Calculated properties

rev-vdW-DF2 predicts that CH2C(N)CH2O/Cu(111) has a shortest C–Cu bond length between adsorbate and surface of 2.18 Å, a shortest N–Cu bond length between adsorbate and surface of 1.92 Å, a shortest O–Cu bond length between adsorbate and surface of 2.00 Å, a maximum C-H bond length within the adsorbate of 1.11 Å, a max. C-C bond length (adsorbate) of 1.54 Å and a C–N bond distance in the adsorbate of 1.34 Å.